{"formula": "gallium zinc oxide (amorphous, 5 Ga per 1 Zn)", "case": "Ga atom (with a share of the trapped electrons; neighbours O at 1.95, 1.96, 2.00 and 2.05 Å; nearest metal Ga at 2.46 Å; 1.81 Å from the defect) at an O vacancy (charge 0; the missing O was bonded to 3 Ga and 1 Zn; nearest metals Ga at 1.6 Å, Ga at 1.8 Å, Ga at 2.1 Å, Zn at 2.7 Å and Ga at 3.5 Å)", "xc": "HSE06 ΔSCF on r²SCAN geometries", "remark": "not checked against measurements; a learned potential made the glass", "core-electron binding energy shift ΔCEBE of Ga 2p from the Ga mean in the defect-free film [eV]": -0.50}
{"formula": "indium gallium oxide (amorphous, 1 In per 5 Ga)", "case": "Ga atom (neighbours O at 1.84, 1.85 and 1.88 Å; H at 1.66 Å; nearest metal Ga at 3.10 Å; 1.66 Å from the defect) at an O vacancy holding one H (charge +1; as H on metal; the missing O was bonded to 3 Ga; nearest metals Ga at 1.7 Å, Ga at 2.1 Å, Ga at 2.2 Å, Ga at 3.4 Å and Ga at 3.6 Å)", "xc": "LAK ΔSCF on r²SCAN geometries", "remark": "not checked against measurements; a learned potential made the glass; the structure isn't a minimum in HSE06; without the cell's charged background, about 0.2 eV higher per unit of positive charge", "core-electron binding energy shift ΔCEBE of Ga 2p from the Ga mean in the defect-free film [eV]": 0.70}